Compound  Symmetry  System  Method  Remark  Result  expt.
rhombohedral Ga$_2$SSe$_2$  R3m  -  rVV10  -  average DOS within approximately ±0.2 eV of the Fermi level 0.295 states/eV per atom  -
Cd2SnO3  P-3m1  -  WC  -  average DOS within approximately ±0.2 eV of the Fermi level 0.136 states/eV per atom  -
Cd4Se3Te  -  sheet  HSE  doubtful: the gap is so narrow that the bands may be inverted  CBM effective mass 0.35 m₀  -
MgZnS2  Pmc21  -3.6% uniaxial strain along [010], other dimensions held  M05-2X  -  computed energy gap 6.15 eV  -
Fe3Ni  Pm-3n  -  AM05  -  net magnetic moment μ 2.07 Bohr magnetons per atom  -
orthorhombic Al$_6$Cu$_5$  Immm  -  PBEsol+SOC  -  average DOS within approximately ±0.4 eV of the Fermi level 0.275 states/eV per atom  -
trigonal MgPbSrH$_6$  P3m1  strained +2.4% in shear between [0001] and [1$\bar{1}$00]  HSE  -  mean NN distance 2.044 angstrom; shortest Mg–X distance (X in the first shell) 1.885 angstrom; distance from Mg to its farthest first-shell neighbor 2.118 angstrom  -
orthorhombic CdSnPbTe$_3$  Imm2  -  PET-OMat-S (machine-learned potential)  without LO-TO splitting  ω$_{max}$(Γ) 109 cm-1  -
orthorhombic AgSbO$_2$  Pma2  -  PBE0-1/3  -  strong-absorption onset (α = 10 μm⁻¹) 4.525 eV; spectral reflectance at 589 nm 15.72 %; refractive index at 589 nm 2.314; optical constant k at λ = 589 nm 0.000; refractive index at 193 nm 2.502; optical constant k at λ = 193 nm 1.347  -
tetragonal InRh$_2$Pu$_2$  P4/mbm  -  GGA-PBEsol  -  average DOS within approximately ±0.2 eV of the Fermi level 2.723 states/eV per atom; electron spin polarization in an energy window around E$_F$ 82.16 %; Hill-averaged shear modulus G$_H$ 29.73 GPa; modulus of elasticity (Hill average) 82.27 GPa; stiffness matrix element C11 151.1 GPa; stiffness matrix element C12 104.6 GPa  -
monoclinic NbZnAgO$_4$  C2  atomic ordering with C2 symmetry  AM05  doubtful  directionally averaged hole effective mass (harmonic mean) 3.410 m₀  -
In2Ga3P5  Imm2  -  r2SCAN+D4  -  CBM effective mass 0.12 m₀  -
Hf3FeRh2  P4/mmm  +1.2% biaxial strain in the (001) plane  PBEsol+DMFT  -  largest persistent d-electron local moment in the paramagnet 0.738 μB; largest instantaneous d-shell moment m$_{inst}$ 1.807 μB; effective mass enhancement 1.537  -
rhombohedral TlScF$_6$  R$\bar{3}$  -  GGA-PBEsol  -  computed energy gap 4.05 eV  -
trigonal Sn$_6$Cu$_3$Ag$_2$Fe  P3m1  -  PET-OMat-S (machine-learned potential)  without LO-TO splitting  ω$_{max}$(Γ) 221 cm-1  -
monoclinic CdLi$_2$GeS$_3$Se  Cm  -  HSE  -  Debye temperature from elastic constants 277.4 K  -
orthorhombic Al$_4$GaLa$_2$Si  Amm2  -  vdW-DF-C09  doubtful: it includes the strain energy of another functional's geometry  E$_f$ -0.51 eV per atom  -
tetragonal TiCu$_2$Ag$_2$S$_4$  I$\bar{4}$2m  -  GGA-PBEsol  doubtful  CBM effective mass 0.90 m₀  -
3C-SiC  F-43m  +2% biaxial strain in the (111) plane  PBE0  -  computed energy gap 2.93 eV  unstrained SiC (3C, F-43m): band gap = 2.36 eV (300 K)
MgAg2MnO4  P2/m  -  HSE12s  -  largest local magnetic moment (spin contribution) 3.170 μB  -
ZrAuIn  P-42m  -  optB86b-vdW  -  average DOS within approximately ±0.4 eV of the Fermi level 0.629 states/eV per atom  -
trigonal Al$_2$Cu$_3$RhZr$_2$  P3m1  -  optPBE-vdW  -  average DOS within approximately ±0.2 eV of the Fermi level 0.614 states/eV per atom  -
wurtzite BeO  P6$_3$mc  uniaxial [1$\bar{1}$00] strain of -2.4%  HSE  -  a-axis length 2.644 angstrom; lattice parameter c 4.376 angstrom; ρ 3.088 g/cm³; mean NN distance 1.621 angstrom; shortest Be–X distance (X in the first shell) 1.621 angstrom; distance from Be to its farthest first-shell neighbor 1.648 angstrom  unstrained BeO (P63mc): density = 3.025 g/cm³ (given as relative density); unstrained BeO (wurtzite, P63mc): a = 2.698, c = 4.376 Å
rhombohedral CdPb$_3$Te$_4$  R$\bar{3}$m  +1.2% biaxial strain parallel to (0001)  GFN1-xTB (tight binding)  -  average volume per atom 30.0 Å^3/atom  -
tetragonal AuIr$_2$Zr  P4/mmm  -  vdW-DF-cx  -  average DOS within approximately ±0.2 eV of the Fermi level 0.754 states/eV per atom; mean Fermi velocity ⟨v$_F$⟩ 3.419 10⁵ m/s; Hill-averaged shear modulus G$_H$ 122.0 GPa; modulus of elasticity (Hill average) 316.2 GPa; stiffness matrix element C11 373.8 GPa; stiffness matrix element C12 185.3 GPa  -
tetragonal InPt$_5$Ge  P4/mmm  -0.75% biaxial strain parallel to (001)  r²SCAN  -  average volume per atom 16.2 Å^3/atom  -
Fe4IrCoSi2  P-4m2  -  HSE  -  computed energy gap 0.00 eV  -
rhombohedral PtNb  R$\bar{3}$m  -  r²SCAN  -  average DOS within approximately ±0.2 eV of the Fermi level 0.740 states/eV per atom; Hill-averaged shear modulus G$_H$ 79.31 GPa; modulus of elasticity (Hill average) 213.5 GPa; energy relative to the Pmma phase 324.9 meV atom⁻¹; isotropic Poisson ratio (VRH) 0.346; isotropic aggregate V$_P$ 4.802 km s⁻¹  -
Ag2Te3  R-3m  -  HSE06+D3(BJ)  without LO-TO splitting  ω$_{max}$(Γ) 142 cm-1  -
hexagonal Al$_3$NiGd$_3$Ge$_2$  P$\bar{6}$2m  -  PBEsol+DMFT  -  largest persistent d-electron local moment in the paramagnet 0.092 μB; largest instantaneous d-shell moment m$_{inst}$ 1.016 μB; effective mass enhancement 1.070  -
Fe5Al  C2/m  spins ferromagnetic  r²SCAN  doubtful  E$_f$ -0.11 eV per atom  -
tetragonal RuCr$_8$  I4/mmm  -1.5% biaxial strain parallel to (001)  GGA-PBEsol  -  average DOS within approximately ±0.2 eV of the Fermi level 0.983 states/eV per atom; strain energy E$_s$ 9.591 meV atom⁻¹; average in-plane stress (tensile positive) -9.008 GPa  -